Simulation summary

MgO<sub>5</sub>Sn<sub>2</sub> [Cmcm], V<sub>Mg</sub> defect, in the growth environment that most promotes this defect; r2SCAN with HSE06 band edges; defect formation energy at mid-gap 3.88 eV